KCO3 (space group R-3c, rhombohedral) by PBEsol => density of states N(E) averaged over approximately E_F ± 0.2 eV 1.081 states/eV per atom, VRH shear modulus G 5.55 GPa, polycrystalline Young's modulus (Hill) 15.07 GPa, elastic constant C11 31.76 GPa, elastic constant C12 14.09 GPa, elastic constant C13 14.88 GPa
BaAg4La (space group F-43m, cubic) by BEEF-vdW => density of states N(E) averaged over approximately E_F ± 0.2 eV 1.022 states/eV per atom
NiSn (space group P63/mmc) by MS2 => density of states N(E) averaged over approximately E_F ± 0.2 eV 0.484 states/eV per atom, Fermi-surface average of v_F 7.526 10⁵ m/s
RuIrGeSi (space group Cmmm) by HSE06 => density of states N(E) averaged over approximately E_F ± 0.2 eV 0.230 states/eV per atom
Pt4AgTiCu4 (space group Pmmm), at 5 GPa by HSE06 => density of states N(E) averaged over approximately E_F ± 0.2 eV 0.306 states/eV per atom
Zr2InN (space group R3m, rhombohedral) by HSEsol => density of states N(E) averaged over approximately E_F ± 0.2 eV 0.338 states/eV per atom, Fermi-surface average of v_F 5.094 10⁵ m/s
Pd5AgSe (space group P4/mmm, tetragonal) by r2SCAN+rVV10 (remark: doubtful) => density of states N(E) averaged over approximately E_F ± 0.2 eV 0.475 states/eV per atom
ZrIrZnIn (space group F-43m, cubic) by TM => density of states N(E) averaged over approximately E_F ± 0.2 eV 0.192 states/eV per atom, Fermi-surface average of v_F 2.611 10⁵ m/s
ScAgCuIn (space group F-43m, cubic), (001) in-plane biaxial strain of +1% by PBEsol => density of states N(E) averaged over approximately E_F ± 0.2 eV 0.382 states/eV per atom, Fermi-surface average of v_F 5.939 10⁵ m/s, elastic strain energy 0.996 meV per atom, mean in-plane stress σ_∥ (positive = tensile) 0.853 GPa
W3Fe5 (space group P4/mmm) by optB88-vdW => density of states N(E) averaged over approximately E_F ± 0.2 eV 0.855 states/eV per atom, spin polarization near the Fermi level 1.28 %, largest atomic spin magnetic moment 1.977 μ_B
BP (space group P63/mmc) by GFN1-xTB (tight binding) (remark: doubtful: it relaxed to a cell whose proportions differ from the given one's by over 8%) => density of states N(E) averaged over approximately E_F ± 0.2 eV 0.452 states/eV per atom, Fermi-surface average of v_F 8.218 10⁵ m/s, total energy per atom referenced to the zinc-blende (B3) structure 1081 meV per atom
Zr2RuSi2 (space group P4/mbm) by r²SCAN => density of states N(E) averaged over approximately E_F ± 0.2 eV 0.339 states/eV per atom
SrAg4Sb2 (space group R-3m, rhombohedral), uniaxial [11-20] strain of +1% by PBEsol => density of states N(E) averaged over approximately E_F ± 0.2 eV 0.170 states/eV per atom, elastic strain energy 0.152 meV per atom, applied uniaxial stress (σ > 0 for tension) 0.219 GPa
TaNiGe2 (space group P4/mmm) by r²SCAN => density of states N(E) averaged over approximately E_F ± 0.2 eV 1.009 states/eV per atom, Fermi-surface average of v_F 3.100 10⁵ m/s, intraband plasma frequency ω_p (isotropic average) 5.433 eV, ħω_p,ab 6.225 eV, intraband plasma frequency ω_p (E ∥ c) 3.326 eV, bulk resistivity × MFP, directional mean 8.054 10⁻¹⁶ Ω m²
Ti2Pt3 (space group C2/m, monoclinic) by PBEsol => density of states N(E) averaged over approximately E_F ± 0.2 eV 0.834 states/eV per atom, VRH shear modulus G 86.45 GPa, polycrystalline Young's modulus (Hill) 229.9 GPa, Poisson's ratio from the Hill-averaged bulk and shear moduli 0.330, polycrystalline longitudinal sound velocity 4.759 km s⁻¹, v_t (polycrystal) 2.399 km s⁻¹
Mg2ScSn (space group P4/mmm, tetragonal) by HISS => density of states N(E) averaged over approximately E_F ± 0.2 eV 0.278 states/eV per atom, Fermi-surface average of v_F 8.473 10⁵ m/s, VRH shear modulus G 48.71 GPa, polycrystalline Young's modulus (Hill) 115.8 GPa, elastic constant C11 119.8 GPa, elastic constant C12 49.10 GPa